Simulation summary

Hf3Se4STe, sheet / PBE (remark: doubtful: the cell and its end members may not have kept one structure) / energy of mixing from Hf3Se5Te and Hf3S5Te as such sheets 0.004 meV/atom